First-principles data

crystal, theory, energy of the singlet state above the triplet [eV]
"negatively charged NV center in diamond at a strain of (−1.5%, +1.5%, 0%) and a ¹³C abundance of 0.685%", r2SCAN broken-symmetry total energies, 0.25
"neutral OV center in 3C-SiC with Sn at the cap site under (+0.4, −0.6, 0)% strain", r2SCAN with broken-symmetry determinants, 0.17
"NV⁻ in 3C-SiC with back Sn at (+0.5, +0.5, 0)% strain", r2SCAN energies of spin-polarised determinants, 0.16